Simulation summary

| Formula | Space group | System | Method | Remark | Result |
|---|---|---|---|---|---|
| dolomite-type MgSn(BO3)2 | - | vacant magnesium site | r²SCAN with HSE06 band edges | further charges may be stable | trap level Et − Ev (−1/−2) 2.25 eV; trap depth Ec − Et (−1/−2) 3.59 eV |
| LaBiCu2O2S2 | P4mm | vacant copper site | r²SCAN with HSE06 band edges | - | trap level Et − Ev (0/−1) 0.02 eV; trap depth Ec − Et (0/−1) 1.40 eV |
| orthorhombic bismuth metasilicate | Cmc2_1 | lead replacing bismuth | DD-RSH-CAM | - | trap level Et − Ev (+1/−1) 1.59 eV; trap depth Ec − Et (+1/−1) 3.33 eV |
| Ge8Se7S | P-1 | nitrogen replacing selenium, site 2i at 0.39 0.41 0.65 | hybrid DFT (HSE06) | further charges may be stable | trap level Et − Ev (0/−1) 0.08 eV; trap depth Ec − Et (0/−1) 1.34 eV |
| La3Cu3Bi4 | I-43d | vacant copper site | hybrid DFT (HSE06) | - | trap level Et − Ev (0/−1) 0.01 eV; trap depth Ec − Et (0/−1) 0.52 eV |
| pyrochlore lanthanum hafnate | - | hafnium self-interstitial | r²SCAN with HSE06 band edges | further charges may be stable | trap level Et − Ev (+4/+3) 4.07 eV; trap depth Ec − Et (+4/+3) 1.91 eV; trap level Et − Ev (+3/+2) 4.10 eV; trap depth Ec − Et (+3/+2) 1.88 eV; trap level Et − Ev (+2/−2) 4.79 eV; trap depth Ec − Et (+2/−2) 1.19 eV |
| CsErZnSe3 | Cmcm | magnesium replacing erbium | r²SCAN+rVV10 with HSE06 band edges | further charges may be stable; 4f levels left out | trap level Et − Ev (0/−1) 0.65 eV; trap depth Ec − Et (0/−1) 2.40 eV |
| Ag2HgGeTe2Se2 | C2 | vacant tellurium site | r²SCAN+rVV10 with HSE06 band edges | further charges may be stable | trap level Et − Ev (+2/0) 0.20 eV; trap depth Ec − Et (+2/0) 0.37 eV |